DFT results

Q: What does r2SCAN meta-GGA give for a-Pd₈₀Si₂₀ (non-spin-polarized DFT) (remark: a learned potential made the glass)?
A: The ⟨q_Bader(Pd)⟩ is -0.27 e and the ⟨q_Bader(Si)⟩ is 1.08 e.